First-principles data

compound; case; method; remark; electric field across the film thickness (negative when opposing the polarisation) [MV/cm]
orthorhombic (Pca2_1) Hf0.5Zr0.5O2(001) ferroelectric capacitor with W(110) electrodes at zero bias; 8 cation planes thick, ordered alloy, bcc W strained to fit the film, abrupt single-domain model, polarization counted from cubic fluorite, with 1/2 O removed and 1/2 F added for each outermost cation at its top interface, polarized toward the top interface; RPBE on r2SCAN+rVV10 geometries; not checked against measurements; 1.9
shorted capacitor of (0001)-oriented wurtzite-type GaN with (001)-oriented, NiO2-terminated LaNiO3 electrodes; 8 cation layers, ideal cubic perovskite LaNiO3 strained to fit the film, single domain; PBEsol on r2SCAN+rVV10 geometries; "not checked against measurements; an electrode reconstructed; an interface reacted; sensitive to spin"; -0.3
orthorhombic (Pca2_1) HfO2(001) ferroelectric capacitor with Al(111) electrodes at zero bias; 8 cation layers thick, fcc Al strained to match the film, abrupt interfaces, single domain, polarization referenced to cubic fluorite; LDA on r2SCAN+rVV10 geometries; "not checked against measurements; the electrode is strained by up to 7.3%"; 1.2
capacitor at V = 0 (film: wurtzite ZnO (0001), both electrodes: HfN (111) with N termination); single-domain film of 8 cation layers, sharp interfaces, rocksalt HfN electrodes strained to the film lattice; LDA on r2SCAN+rVV10 geometries; "not checked against measurements; an electrode reconstructed; sensitive to the k-mesh; carriers spilled into the film in r2SCAN+rVV10, so barriers and fields reflect a pinned band edge, not the interface"; 4.6
zero-bias junction of FE Hf0.5Zr0.5O2(001) (Pca2_1) with Ta-terminated TaN(111) on both sides; thickness 8 cation planes, ordered alloy, NaCl-type TaN strained to the film, abrupt single-domain model, cubic fluorite as the polarization reference, top interface with 1/2 additional H per outermost cation, polarization down (away from the top); RPBE on r2SCAN+rVV10 geometries; not checked against measurements; 5.0
capacitor at V = 0 (film: wurtzite Al0.67Sc0.33N (0001), both electrodes: TiN (111) with Ti termination); 8 cation planes thick, ordered alloy with zigzag chains of the rarer cation, rock-salt TiN strained to fit the film, single domain, with Mg in place of all the outermost cations at its top interface, polarized away from the top interface; LDA on r2SCAN+rVV10 geometries; "not checked against measurements; the electrode is strained by up to 5.6%"; 0.4
MFM capacitor at 0 V (ferroelectric: Pca21 ZrO2 (001), both electrodes: Si-terminated NiSi2 (001)); thickness = 8 cation planes, misfit strain applied to the fluorite-type NiSi2 electrodes, abrupt interfaces and a single domain assumed, polarization w.r.t. nonpolar cubic fluorite; r2SCAN+rVV10; "not checked against measurements; the electrode is strained by up to 5.8%; an electrode reconstructed"; -0.6
P4mm PbTiO3(001) ferroelectric capacitor with SrO-terminated SrRuO3(001) top and bottom electrodes in short circuit; 17 cation planes thick, ending in TiO2, cubic perovskite SrRuO3 strained to fit the film, abrupt single-domain model, with Nb in place of all the outermost cations at its top interface, polarized away from the top interface, reached by spontaneous reversal from the opposite polarity; RPBE on r2SCAN+rVV10 geometries; "not checked against measurements; sensitive to the k-mesh; carriers spilled into the film in r2SCAN+rVV10, so barriers and fields reflect a pinned band edge, not the interface"; -1.8